Calculated properties

## gas-phase dissociative electron attachment e⁻ + NbO(OMe)3 → NbO(OMe)2⁻ + OCH3
r2SCAN-D4//ωB97X-D3(BJ) results
remark: not checked against measurements
thermochemical onset at 0 K: 3.79 eV

## the gas-phase ion-pair formation e⁻ + MoH → Mo⁺ + H⁻ + e⁻
B2GP-PLYP-D3(BJ)//ωB97X-D3(BJ) results
remark: not checked against measurements
thermochemical onset at 0 K: 8.78 eV

## gas-phase dissociative electron attachment e⁻ + MgCp(SMe) → MgCp⁻ + SMe
B2GP-PLYP-D3(BJ)//ωB97X-D3(BJ) results
remark: not checked against measurements
thermochemical onset at 0 K: 2.30 eV

## gas-phase EI fragmentation RuH<sub>2</sub>F<sub>2</sub> + e⁻ → [RuH<sub>2</sub>F]⁺ (rearrangement ion) + F + 2e⁻
B2GP-PLYP-D3(BJ)//ωB97X-D3(BJ) results
remark: not checked against measurements
thermochemical onset at 0 K: 13.05 eV

## gas-phase electron-impact dissociative ionization GaBrI + e⁻ → I⁺ + GaBr + 2e⁻
PBE0-D3(BJ)//ωB97X-D3(BJ) results
remark: not checked against measurements
thermochemical onset at 0 K: 11.45 eV

## gas-phase dissociative electron attachment e⁻ + ScMe2 → ScMe + CH3⁻
B2GP-PLYP-D3(BJ)//ωB97X-D3(BJ) results
remark: not checked against measurements
thermochemical onset at 0 K: 2.61 eV

## gas-phase dissociative ionization e⁻ + Te(SiMe3) → Te⁺ + SiMe3 + 2 e⁻
r2SCAN-D4//ωB97X-D3(BJ) results
remark: not checked against measurements
thermochemical onset at 0 K: 11.87 eV

## gas-phase ion-pair formation e⁻ + HfBr(NMe2)2 → Hf(NMe2)2⁺ + Br⁻ + e⁻
B2GP-PLYP-D3(BJ)//ωB97X-D3(BJ) results
remark: not checked against measurements
thermochemical onset at 0 K: 7.06 eV

## gas-phase dissociative electron attachment e⁻ + MoOCl(NMe2) → MoOCl⁻ + NMe2
PBE0-D3(BJ)//ωB97X-D3(BJ) results
remark: not checked against measurements; a ground state's spin is unsure
thermochemical onset at 0 K: 1.98 eV

## gas-phase ion-pair formation e⁻ + Si(CH2tBu)(OMe)3 → Si(CH2tBu)(OMe)2⁺ + OCH3⁻ + e⁻
ωB97M-V//ωB97X-D3(BJ) results
remark: not checked against measurements
thermochemical onset at 0 K: 9.32 eV

## the gas-phase dissociative electron attachment e⁻ + HNsBu2 → NsBu2⁻ + H, parent molecule: di-sec-butylamine
PBE0-D3(BJ)//ωB97X-D3(BJ) results
remark: not checked against measurements
thermochemical onset at 0 K: 3.04 eV

## gas-phase dissociative electron attachment e⁻ + HfF4(py) → HfF3(py)⁻ (rearranged) + F, py: pyridine
ωB97M-V//ωB97X-D3(BJ) results
remark: not checked against measurements
thermochemical onset at 0 K: 5.02 eV

## gas-phase dissociative attachment (e + ZnCl(NSi<sub>2</sub>H<sub>6</sub>) → NSi<sub>2</sub>H<sub>6</sub>⁻ + ZnCl)
B2GP-PLYP-D3(BJ)//ωB97X-D3(BJ) results
remark: not checked against measurements
thermochemical onset at 0 K: 1.01 eV

## gas-phase dissociative ionization e⁻ + (SiMe2OMe)2O → CH3OSi(CH3)2OSi(CH3)2OCH2 + H⁺ + 2 e⁻, parent molecule: 1,3-dimethoxytetramethyldisiloxane
r2SCAN-D4//ωB97X-D3(BJ) results
remark: not checked against measurements
thermochemical onset at 0 K: 17.46 eV

## the gas-phase dissociative electron attachment e⁻ + LuOF → LuO + F⁻
CCSD(T)//ωB97X-D3(BJ) results
remark: not checked against measurements
thermochemical onset at 0 K: 2.34 eV

## gas-phase dissociative ionization e⁻ + GaMe3(CO) → GaMe2(CO) + CH3⁺ + 2 e⁻
PBE0-D3(BJ)//ωB97X-D3(BJ) results
remark: not checked against measurements
thermochemical onset at 0 K: 12.69 eV